{"formula": "In2GaBAs4", "sg": "I-42m", "xc": "MS1", "calculated Eg [eV]": 0.19}
{"formula": "PtTaS2Te2", "sg": "P3m1", "xc": "HSE06+D3(BJ)", "calculated Eg [eV]": 0.00}
{"formula": "C22H12N2O2S", "sg": "P-1", "xc": "HSE06+D3(BJ)", "calculated Eg [eV]": 1.56}
{"formula": "In5GaAl2N4P4", "sg": "Pm", "xc": "HSE06", "calculated Eg [eV]": 0.00}
{"formula": "SrNi2O6", "sg": "P-31m", "xc": "PBEsol", "calculated Eg [eV]": 0.00}
{"formula": "ordered MnAl1.5Ga1.5", "sg": "C222", "case": "(001)-plane biaxial strain: +2.4%", "xc": "HSE06", "calculated Eg [eV]": 0.00}
{"formula": "Mg4Sn3S7", "sg": "Imm2", "xc": "HSE06", "calculated Eg [eV]": 0.61}
{"formula": "CsKSn2As2", "sg": "P3m1", "xc": "HSE06", "calculated Eg [eV]": 0.67}